When the (N$_{\mathrm{O}}$ + Si$_{\mathrm{Al}}$) complex in alpha-Al$_{2}$O$_{3}$ (charge +1, spin 1/2, about C1 symmetry, nucleus: O with 1 Si at 1.86 Å and 3 Al at 1.89 to 2.01 Å, 2.56 Å from the atom with the most spin) is calculated with DFT-HSE06, the isotropic part of the ¹⁷O hyperfine tensor is -8.01 MHz, the A$_{dip}$(¹⁷O) (A∥ = A$_{iso}$ + 2A_dip) is -5.80 MHz, the ¹⁷O quadrupole coupling constant is 2.77 MHz, the EFG asymmetry parameter η is 0.82, the net unpaired spin inside the atomic Voronoi polyhedron is 0.031 electrons and the atomic s spin population ρ$_{s}$ (PAW sphere) is 0.001 electrons. We ran PBEsol on HSE06 geometries on the (C$_{\mathrm{O}}$ + Ca$_{\mathrm{Hf}}$) complex in monoclinic HfO$_{2}$ (charge 0, spin 1, on the O site with 3 Hf at a mean 2.08 Å, about C1 symmetry, nucleus: O with 4 Hf at 2.10 to 2.28 Å, 2.57 Å from the atom with the most spin) and found that its isotropic part of the ¹⁷O hyperfine tensor is -12.1 MHz, its A$_{dip}$(¹⁷O) (A∥ = A$_{iso}$ + 2A_dip) is -3.26 MHz, its ¹⁷O quadrupole coupling constant is -1.02 MHz and its net unpaired spin inside the atomic Voronoi polyhedron is 0.049 electrons. We ran PBEsol on HSE06 geometries on the Os$_{\mathrm{Zr}}$ defect in monoclinic ZrO$_{2}$ (charge +2, spin 1, about C1 symmetry, nucleus: O with 1 Os at 1.88 Å and 2 Zr at 2.24 to 2.29 Å, 1.88 Å from the atom with the most spin) and found that its isotropic part of the ¹⁷O hyperfine tensor is -4.69 MHz, its A$_{dip}$(¹⁷O) (A∥ = A$_{iso}$ + 2A_dip) is -8.30 MHz, its ¹⁷O quadrupole coupling constant is -4.61 MHz and its net unpaired spin inside the atomic Voronoi polyhedron is 0.153 electrons.